Computed values

InGaZnO4 in the amorphous phase, O atom (bonded to 1 In, 1 Ga and 1 Zn; 3.03 Å from the defect) at an O vacancy (charge 0; the missing O was bonded to 2 In, 1 Ga and 1 Zn; nearest metals In at 2.1 Å, Zn at 2.2 Å, In at 2.3 Å, Ga at 2.4 Å and Zn at 3.3 Å) by r²SCAN (remark: not checked against measurements; a learned potential made the glass; with the core hole its sign may differ) → initial-state O 1s binding energy relative to the average for oxygen in the defect-free film -0.41 eV, change in the atom's initial-state O 1s binding energy on introducing the defect 0.26 eV